formula, case, functional, mean Bader charge of Pr [e], mean Bader charge of Hf [e], mean Bader charge of O [e]
non-polar orthorhombic (Pbcn) HfO2 with Pr on 6.25% of the cation sites and compensating vacancies on 1.56% of the O sites, "stress-free, one quasi-random Hf30Pr2O63 cell", r²SCAN+rVV10, 2.23, 2.73, -1.37